First-principles data

tetragonal CaRuIrSi2 (100) (space group I-4m2), 4.1 Å thick film by PBEsol -> density of states within about 0.2 eV of the Fermi level 0.708 states/eV per atom
trigonal Zr2Ni4GaSb (space group P-3m1) by r2SCAN -> lattice constant a 4.133 Å, lattice constant c 8.176 Å